Crystal	Space group	Case	Theory	N(E) within ~0.2 eV of E_F [states/eV per atom]
Al4 Ca1 Ge2 Ni1	R-3m	lattice fixed to that of CaAuAl4Ge2	GGA-PBEsol	0.395